Q: What does optPBE-vdW give for Co$_{2}$NiIn$_{2}$ [R3m] (using the Co$_{2}$NiAl$_{2}$ cell parameters)?
A: The density of states within about 0.2 eV of the Fermi level is 1.160 states/eV per atom, the spin polarisation near the Fermi level is -58.87 % and the largest spin moment on one atom is 0.910 μB.

Task: estimate the vdW-DF-C09 result for SrPbSe2 [P4/mmm].
Answer: hole mass (harmonic mean over directions) 0.145 m_e

Q: What does LAK give for CsGaSbH [P3m1]?
A: The calculated band gap is 0.84 eV.

Q: What does r²SCAN give for ordered Ba$_{0.25}$Sr$_{0.75}$Al$_{2}$ [P3m1]?
A: The formation energy is -0.25 eV/atom.